Task: estimate the optB86b-vdW result for an Au_Pd center (site 1 of 2) in D024 Pd3Ti (doped with 8.33% gold).
Answer: DOS within ~0.4 eV of EF 0.719 states/eV per atom

Task: estimate the GGA-PBEsol result for a Ga_Sb center in tetragonal La2Sb2Y (P4/mbm, no. 127) (sublattice concentration 1/16).
Answer: DOS within ~0.4 eV of EF 0.884 states/eV per atom

Q: What does BEEF-vdW give for a V_Ga^{×} center (5-fold site) in tetragonal BaGa2Pt2 (P4/nmm, no. 129) (cell size N_atoms = 30)?
A: The DOS within ~0.4 eV of EF is 0.510 states/eV per atom.

Q: What does r2SCAN+SOC give for a Ta_Ir center (13-fold site) in tetragonal Ir3Si (I4/mcm, no. 140) (sublattice concentration 1/24)?
A: The DOS within ~0.4 eV of EF is 0.503 states/eV per atom.

Task: estimate the r²SCAN result for LaCo4Si (Cmmm).
Answer: DOS within ~0.4 eV of EF 1.212 states/eV per atom, electron spin polarization in an energy window around EF -59.04 % and maximum local spin moment 1.324 μB

Q: What does GGA-PBEsol give for a V_Cu^{×} center (site 3 of 3) in tetragonal Ba2Cu4GeSb3 (P-4m2, no. 115) (cell size N_atoms = 30)?
A: The DOS within ~0.4 eV of EF is 0.376 states/eV per atom.

Task: estimate the HSE result for a Sr_Ba center in rhombohedral Au2BaIn (R-3m, no. 166) (sublattice concentration 1/8).
Answer: DOS within ~0.4 eV of EF 0.458 states/eV per atom

Q: What does r2SCAN+rVV10+SOC give for tetragonal Ga3La2Rh4Zn (P-4m2, no. 115)?
A: The DOS within ~0.4 eV of EF is 0.464 states/eV per atom.

Q: What does r²SCAN give for a V_O^{×} center (site 4 of 4) in monoclinic Ba3O9Sn2Ta (P2/m, no. 10) (cell size N_atoms = 30)?
A: The DOS within ~0.4 eV of EF is 0.003 states/eV per atom.

Task: estimate the r2SCAN+D3(BJ)-ATM result for a Si_C center in hexagonal CGaNbTi (P-6m2, no. 187) (doped with 25% silicon).
Answer: DOS within ~0.4 eV of EF 0.428 states/eV per atom

Task: estimate the MS0 result for a Zr_Nb center in trigonal CN2NbTa2 (P3m1, no. 156) (sublattice concentration 1/4).
Answer: DOS within ~0.4 eV of EF 0.426 states/eV per atom

Task: estimate the HISS result for a Bi_In center in cubic Co4InSe8 (F-43m, no. 216) (sublattice concentration 1/4).
Answer: DOS within ~0.4 eV of EF 0.234 states/eV per atom